monoclinic Bi4HgZnRb4Cs4 [C2/m] by r²SCAN → formation energy referenced to the R-3m phases of Cs2Rb2HgBi2 and Cs2Rb2ZnBi2 0.756 meV atom⁻¹